DFT results

step in which adsorbed AlH3 and adsorbed NiCl2 react to give adsorbed AlH3Cl and adsorbed NiCl on Al/Ni-terminated NiAl(110)
functional: harmonic transition-state theory on RPBE//rev-vdW-DF2
remark: the saddle has no imaginary mode on a rigid slab; close to its periodic image, so may depend on the cell's size; the saddle is only one stage's, and another may be higher; DFT didn't follow the whole path
common logarithm of the rate constant of the forward reaction in s⁻¹ per site, at 200 °C and unit coverages: 10.2
common logarithm of the rate constant of the forward reaction in s⁻¹ per site, at 300 °C and unit coverages: 10.8
common logarithm of the rate constant of the forward reaction in s⁻¹ per site, at 400 °C and unit coverages: 11.1
log10 of the reverse rate constant in s⁻¹ at 300 °C, per site at unit coverages: 6.1

elementary step NH2NH* + * → NH2N* + H* on Rh(111)
functional: harmonic transition-state theory on r2SCAN+rVV10//rev-vdW-DF2
remark: the same calculation in rev-vdW-DF2 missed its lab check on barriers; the slab's lower magnetic state isn't used
log10 kf(200 °C) in s⁻¹: 1.3
log10 kf(300 °C) in s⁻¹: 3.5
log10 kf(400 °C) in s⁻¹: 5.0
log10 of the reverse rate constant in s⁻¹ at 300 °C, per site at unit coverages: 0.8

the reaction CH2CO* → CH2* + CO* on Ru(10-11)
functional: harmonic transition-state theory on rev-vdW-DF2
remark: this method missed its lab check on barriers; the saddle is mainly another motion than the bond's breaking
log10 kf(200 °C) in s⁻¹: 5.0
log10 kf(300 °C) in s⁻¹: 6.6
log10 kf(400 °C) in s⁻¹: 7.7
log10 of the reverse rate constant in s⁻¹ at 300 °C, per site at unit coverages: -0.3
log10 of the fraction of gas-phase collisions with the surface that lead to reaction at 300 °C: 0.0

reaction Mo((CH3)3CN)2(N(CH3)2)2* → Mo((CH3)3CN)2(CH3NCH2)(N(CH3)2)* + H* on Mo(110) precovered with 4.6 H per nm², 1.75 nm² surface supercell
functional: harmonic transition-state theory on RPBE//rev-vdW-DF2
remark: may be too fast, as any rise to the separated fragments isn't counted
log10 kf(200 °C) in s⁻¹: 9.7
log10 kf(300 °C) in s⁻¹: 10.3
log10 kf(400 °C) in s⁻¹: 10.7
common logarithm of the reaction probability per surface collision from the gas phase at 300 °C, layer blocking not included: -10.6

elementary step CH3N(CH3)CHO* + * → CH3N(CH3)CO* + H* on Cu(111)
functional: harmonic transition-state theory on RPBE//rev-vdW-DF2
remark: the reactant is unbound in this method, so this means little
log10 kf(200 °C) in s⁻¹: 1.2
log10 kf(300 °C) in s⁻¹: 3.2
log10 kf(400 °C) in s⁻¹: 4.6

MoO2Cl* → MoO2* + Cl* on the Mo/Si-terminated (110) surface of tetragonal MoSi2
functional: harmonic transition-state theory on rev-vdW-DF2
remark: this method missed its lab check on barriers; the barrier may be too low, as DFT didn't follow the whole path; the saddle is mainly another motion than the bond's breaking
log10 kf(200 °C) in s⁻¹: 4.3
log10 kf(300 °C) in s⁻¹: 5.7
log10 kf(400 °C) in s⁻¹: 6.8
log10 of the reverse rate constant in s⁻¹ at 300 °C, per site at unit coverages: 5.5

Al–Br bond cleavage in Al(N(CH3)2)2Br* to give Al(N(CH3)2)2* and Br* on the Al-terminated (110) surface of Al3Ti
functional: harmonic transition-state theory on RPBE//rev-vdW-DF2
log10 kf(200 °C) in s⁻¹: 9.9
log10 kf(300 °C) in s⁻¹: 10.4
log10 kf(400 °C) in s⁻¹: 10.8
log10 of the reverse rate constant in s⁻¹ at 300 °C, per site at unit coverages: 9.8
log10 of the fraction of gas-phase collisions with the surface that lead to reaction at 300 °C: 0.0

reaction Ir(cyclo[CCH2CH2CHCHCH2CH2CH])(EtCp)* → Ir(EtCp)* + cyclo[CCH2CH2CHCHCH2CH2CH]* on Ir(211)
functional: harmonic transition-state theory on RPBE//rev-vdW-DF2
remark: the barrier may be far too high, as the path may not begin at the reactant's lowest pose; only an estimate, as no saddle converged
log10 kf(200 °C) in s⁻¹: -1.0
log10 kf(300 °C) in s⁻¹: 1.9
log10 kf(400 °C) in s⁻¹: 3.9
log10 of the reverse rate constant in s⁻¹ at 300 °C, per site at unit coverages: -5.7

the reaction Cu(cod)* → Cu(cyclo[CCH2CH2CHCHCH2CH2CH])* + H* on Al-terminated θ-CuAl2(001), cod: 1,5-cyclooctadiene
functional: harmonic transition-state theory on rev-vdW-DF2
remark: this method missed its lab check on barriers
log10 kf(200 °C) in s⁻¹: 3.3
log10 kf(300 °C) in s⁻¹: 5.0
log10 kf(400 °C) in s⁻¹: 6.3

F atom transfer from adsorbed SiF2N(CH3)2 to the Si-terminated C54-TiSi2(111) surface, leaving SiFN(CH3)2*
functional: harmonic transition-state theory on rev-vdW-DF2
remark: this method missed its lab check on barriers
log10 kf(200 °C) in s⁻¹: 5.0
log10 kf(300 °C) in s⁻¹: 6.5
log10 kf(400 °C) in s⁻¹: 7.6
log10 of the reverse rate constant in s⁻¹ at 300 °C, per site at unit coverages: 12.8

C2_ads → 2 C_ads on CoAl(110) (Al/Co-term.)
functional: harmonic transition-state theory on r2SCAN+rVV10//rev-vdW-DF2
remark: the same calculation in rev-vdW-DF2 missed its lab check on barriers; the program warned about an electronic state; the saddle has no imaginary mode on a rigid slab; the surface itself rearranges; the slab's lower magnetic state isn't used
log10 kf(200 °C) in s⁻¹: 0.7
log10 kf(300 °C) in s⁻¹: 2.9
log10 kf(400 °C) in s⁻¹: 4.3

the reaction CH3C(CH2)NH2* → CH3C(CH2)NH* + H* on Si-terminated NiSi2(111)
functional: harmonic transition-state theory on optB88-vdW//rev-vdW-DF2
remark: the same calculation in rev-vdW-DF2 missed its lab check on barriers
log10 kf(200 °C) in s⁻¹: 7.8
log10 kf(300 °C) in s⁻¹: 8.6
log10 kf(400 °C) in s⁻¹: 9.2
log10 of the reverse rate constant in s⁻¹ at 300 °C, per site at unit coverages: 5.1
log10 of the fraction of gas-phase collisions with the surface that lead to reaction at 300 °C: 0.0